Simulation summary

Q: What does r2SCAN ΔSCF on r2SCAN+rVV10 geometries give for a Cl atom (in Cl3MoO; bonded to Mo, and to Ru of the surface; one of 2 alike) of reacted MoOCl4 (split into Cl3MoO (on O and Ru) and Cl (on Ru)) on Ru(0001) with one hcp-bound O atom per four top-layer Ru atoms (2×2 periodicity) (areal coverage of 0.99 per square nanometer) (remark: its lab check passed, but had no case like this; other products may be lower)?
A: The core-level Cl 2p3/2 binding energy (from the Fermi level, calibrated to one measured line) is 198.25 eV.